Calculated properties

dissociation of [Fe(C6H5O7)(H2O)3]⁻ into [Fe(C6H5O7)(OH)(H2O)2]²⁻ and H⁺ in water, ligand, in any protonation state: citrate by PBE0-D3(BJ)/SMD//B3LYP-D4 with no outer waters and a literature proton hydration energy (remark: the same calculation in ωB97M-V/SMD missed its lab check; the method's mean absolute error on like measurements is 4.1 log units) → −log Ka at 25 °C 12.8
loss of H⁺ and H2O from the neutral complex [Pb(C6H4O2)(H2O)2] to form [Pb(C6H4O2)(OH)]⁻ in water, ligand, in any protonation state: catecholate by ωB97M-V/SMD//B3LYP-D4 with no outer waters and a literature proton hydration energy (remark: this method missed its lab check; the method's mean absolute error on like measurements is 4.1 log units) → −log Ka at 25 °C 9.9, standard reaction free energy ΔG° at 25 °C 56.4 kJ/mol
the aqueous equilibrium [Ga(CH3N5)2(OH)2(H2O)2]⁺ ⇌ [Ga(CH2N5)(CH3N5)(OH)2(H2O)] + H2O + H⁺, ligand, in any protonation state: 5-aminotetrazolate by ωB97M-V/SMD//B3LYP-D4 with 12 explicit outer waters (remark: this method missed its lab check; the method's mean absolute error on like measurements is 1.6 log units; a structure keeps a stray imaginary mode) → −log Ka at 25 °C 4.9, standard reaction free energy ΔG° at 25 °C 27.8 kJ/mol
aqueous equilibrium [Cu(C10H12N2O8)]²⁻ + H2O ⇌ [Cu(C10H12N2O8)(OH)]³⁻ + H⁺, ligand, in any protonation state: ethylenediaminetetraacetate by r²SCAN-D4/SMD//B3LYP-D4 with no outer waters and a literature proton hydration energy (remark: the same calculation in ωB97M-V/SMD missed its lab check; the method's mean absolute error on like measurements is 4.0 log units) → −log Ka at 25 °C 18.9
dissociation of [Cr(SO4)(H2O)5]⁺ into [Cr(SO4)(OH)(H2O)4] and H⁺ in aqueous solution, ligand, in any protonation state: sulfate by ωB97M-V/SMD//B3LYP-D4 with no outer waters and a literature proton hydration energy (remark: this method missed its lab check; the method's mean absolute error on like measurements is 4.1 log units) → −log Ka at 25 °C -1.4, standard reaction free energy ΔG° at 25 °C -7.9 kJ/mol
dissociation of [Ru(C5H7O2)(H2O)4]⁺ into [Ru(C5H7O2)(OH)(H2O)3] and H⁺ in aqueous solution, ligand, in any protonation state: acetylacetonate by PBE0-D3(BJ)/SMD//B3LYP-D4 with 12 explicit outer waters (remark: the same calculation in ωB97M-V/SMD missed its lab check; the method's mean absolute error on like measurements is 2.2 log units) → −log Ka at 25 °C 7.8
acid ionization [Sr(C6H4O2)(H2O)6](aq) ⇌ H⁺(aq) + [Sr(C6H4O2)(OH)(H2O)5]⁻(aq), ligand, in any protonation state: catecholate by r²SCAN-D4/SMD//B3LYP-D4 with 12 explicit outer waters (remark: the same calculation in ωB97M-V/SMD missed its lab check; the method's mean absolute error on like measurements is 2.6 log units; a species often fell apart among outer waters) → −log Ka at 25 °C 11.9
formation of neutral [La(SO4)(OH)(H2O)6] plus H2O and H⁺ from the [La(SO4)(H2O)8]⁺ cation in water, ligand, in any protonation state: sulfate by r²SCAN-D4/SMD//B3LYP-D4 with no outer waters and a literature proton hydration energy (remark: the same calculation in ωB97M-V/SMD missed its lab check; the method's mean absolute error on like measurements is 4.0 log units) → −log Ka at 25 °C 12.0
the aqueous equilibrium [Ru(C2H8N2)2(H2O)2]³⁺ ⇌ [Ru(C2H8N2)2(OH)(H2O)]²⁺ + H⁺, ligand, in any protonation state: ethylenediamine by ωB97M-V/SMD//B3LYP-D4 with no outer waters and a literature proton hydration energy (remark: this method missed its lab check; the method's mean absolute error on like measurements is 4.1 log units) → −log Ka at 25 °C -2.4, standard reaction free energy ΔG° at 25 °C -13.8 kJ/mol
acid ionization [Au(C2H3O2)(H2O)](aq) ⇌ H⁺(aq) + [Au(C2H3O2)(OH)]⁻(aq), ligand, in any protonation state: acetate by r²SCAN-D4/SMD//B3LYP-D4 with 12 explicit outer waters (remark: the same calculation in ωB97M-V/SMD missed its lab check; the method's mean absolute error on like measurements is 2.6 log units) → −log Ka at 25 °C 5.5
aqueous equilibrium [Ce(C6H4O2)2(H2O)4]⁻ ⇌ [Ce(C6H4O2)2(OH)(H2O)]²⁻ + 2 H2O + H⁺, ligand, in any protonation state: catecholate by ωB97M-V/SMD//B3LYP-D4 with no outer waters and a literature proton hydration energy (remark: this method missed its lab check; the method's mean absolute error on like measurements is 4.1 log units) → −log Ka at 25 °C 11.5, standard reaction free energy ΔG° at 25 °C 65.9 kJ/mol
the aqueous equilibrium [Au(HSO4)(OH)(H2O)2]⁺ ⇌ [Au(SO4)(OH)(H2O)2] + H⁺, ligand, in any protonation state: sulfate by DLPNO-CCSD(T)/CBS//B3LYP-D4 plus ωB97M-V/SMD solvation with no outer waters and a literature proton hydration energy (remark: the same calculation in ωB97M-V/SMD missed its lab check; the method's mean absolute error on like measurements is 4.4 log units) → −log Ka at 25 °C -9.6
acid ionization [WO2(H3SiO4)2(H2O)2](aq) ⇌ H⁺(aq) + [WO2(H3SiO4)2(OH)(H2O)]⁻(aq), ligand, in any protonation state: silicate by PBE0-D3(BJ)/SMD//B3LYP-D4 with 12 explicit outer waters (remark: the same calculation in ωB97M-V/SMD missed its lab check; the method's mean absolute error on like measurements is 2.2 log units) → −log Ka at 25 °C 3.4
reaction [Sc(NH2OH)(H2O)6]³⁺ = [Sc(NH2O)(H2O)5]²⁺ + H2O + H⁺ in water, ligand, in any protonation state: hydroxylamine by PBE0-D3(BJ)/SMD//B3LYP-D4 with 12 explicit outer waters (remark: the same calculation in ωB97M-V/SMD missed its lab check; the method's mean absolute error on like measurements is 2.2 log units; a structure keeps a stray imaginary mode) → −log Ka at 25 °C 1.0
dissociation of [Ta(C2O4)(OH)4]⁻ into [TaO(C2O4)(OH)3]²⁻ and H⁺ in water, ligand, in any protonation state: oxalate by r²SCAN-D4/SMD//B3LYP-D4 with 12 explicit outer waters (remark: the same calculation in ωB97M-V/SMD missed its lab check; the method's mean absolute error on like measurements is 2.6 log units) → −log Ka at 25 °C 7.7
dissociation of [AsO2(C2H3O2)(OH)]⁻ into [AsO3(C2H3O2)]²⁻ and H⁺ in water, ligand, in any protonation state: acetate by DLPNO-CCSD(T)/CBS//B3LYP-D4 plus ωB97M-V/SMD solvation with no outer waters and a literature proton hydration energy (remark: the same calculation in ωB97M-V/SMD missed its lab check; the method's mean absolute error on like measurements is 4.4 log units) → −log Ka at 25 °C 13.8
the aqueous equilibrium [Hg(C2H3N3)(H2O)5]²⁺ ⇌ [Hg(C2H3N3)(OH)(H2O)2]⁺ + 2 H2O + H⁺, ligand, in any protonation state: 1,2,4-triazole by ωB97M-V/SMD//B3LYP-D4 with 12 explicit outer waters (remark: this method missed its lab check; the method's mean absolute error on like measurements is 1.6 log units) → −log Ka at 25 °C 3.7, standard reaction free energy ΔG° at 25 °C 21.1 kJ/mol
solution-phase equilibrium [Co(C3H3O4)(H2O)5]²⁺ ⇌ [Co(C3H2O4)(H2O)4]⁺ + H⁺ + H2O (solvent: water), ligand, in any protonation state: malonate by ωB97M-V/SMD//B3LYP-D4 with 12 explicit outer waters plus a DLPNO-CCSD(T) correction found without them (remark: the same calculation in ωB97M-V/SMD missed its lab check; the method's mean absolute error on like measurements is 1.9 log units; a structure keeps a stray imaginary mode) → −log Ka at 25 °C -7.7
the aqueous equilibrium [TaO(C2H4NO2)(OH)3]⁻ + H2O ⇌ [TaO(C2H4NO2)(OH)4]²⁻ + H⁺, ligand, in any protonation state: glycinate by ωB97M-V/SMD//B3LYP-D4 with 12 explicit outer waters plus a DLPNO-CCSD(T) correction found without them (remark: the same calculation in ωB97M-V/SMD missed its lab check; the method's mean absolute error on like measurements is 1.9 log units) → −log Ka at 25 °C 12.6
dissociation of [Au(C3H4N2)(H2O)]⁺ into [Au(C3H4N2)(OH)] and H⁺ in aqueous solution, ligand, in any protonation state: pyrazole by ωB97M-V/SMD//B3LYP-D4 with no outer waters and a literature proton hydration energy (remark: this method missed its lab check; the method's mean absolute error on like measurements is 4.1 log units) → −log Ka at 25 °C 2.7, standard reaction free energy ΔG° at 25 °C 15.6 kJ/mol
dissociation of [Ca(C6H5O7)(H2O)5]⁻ in water into [Ca(C6H5O7)(OH)(H2O)3]²⁻, H2O and H⁺, ligand, in any protonation state: citrate by ωB97M-V/SMD//B3LYP-D4 with no outer waters and a literature proton hydration energy (remark: this method missed its lab check; the method's mean absolute error on like measurements is 4.1 log units) → −log Ka at 25 °C 15.9, standard reaction free energy ΔG° at 25 °C 91.0 kJ/mol
loss of H⁺ from [GeF(H2O)2]⁺ with uptake of H2O, giving neutral [GeF(OH)(H2O)2] in aqueous solution by DLPNO-CCSD(T)/CBS//B3LYP-D4 plus ωB97M-V/SMD solvation with no outer waters and a literature proton hydration energy (remark: the same calculation in ωB97M-V/SMD missed its lab check; the method's mean absolute error on like measurements is 4.4 log units) → −log Ka at 25 °C -0.9